DFT results

* Al3Sc in Pm-3m, Os on Sc's site: RPBE on r2SCAN geometries (remark: not checked against measurements) solution energy (against bulk Os and bulk Sc) 2.14 eV